{"compound": "thermal ALD of W on W(110) from WOF4, then SiH4", "system": "doses: 10 Pa for 2 s then 100 Pa for 10 s, with 5 s purges", "method": "a mean-field microkinetic model on RPBE//rev-vdW-DF2 (worse than guessing on published processes)", "remark": "this model missed its lab check; some by-products' volatility is assumed; saturation is unsure, as dense layers rebuild the surface; no growth of W, with solid WSi2 favoured; that may be false, as this functional puts deposition too far uphill", "net W gain per ALD cycle at a substrate temperature of 100 °C [atoms/nm²]": 0.042}